Calculated properties

compound & case & method & remark & fixed-geometry +2 → +1 level above the valence-band edge of 4H-SiC [eV] & relaxation energy after the vertical transition from charge +2 to +1 [eV] & fixed-geometry +1 → +2 level above the valence-band edge of 4H-SiC [eV] & relaxation energy after the vertical transition from charge +1 to +2 [eV] & ΔQ (+2/+1) [amu^½ Å] \\
\hline
Si vacancy near the interface of SiO2 on the polar faces of 4H-SiC (model 3) & z = 3.2 Å on the 4H-SiC side of interface 1 (Si-face (0001) 4H-SiC against SiO2), bonded to 4 C atoms & hybrid DFT (HSE06) & one site in one model; the defect moves or rebonds away from this site; this method missed its lab check & 1.52 & 0.40 & 0.69 & 0.44 & 1.2 \\